DFT results

a Si dangling bond (backed by two O and one Si) near the interface of SiO2 on Si0.75Ge0.25(110) strained to Si, 1.4 Å into the amorphous SiO2 from interface 1, total charge 0, reaction: Si-F + H2O → Si-OH + HF by r2SCAN+rVV10 (remark: one path at one site in one model; an end point may not be fully relaxed; not checked against measurements) => final-state energy relative to the isolated neutral passivated site and gas-phase H2O -0.06 eV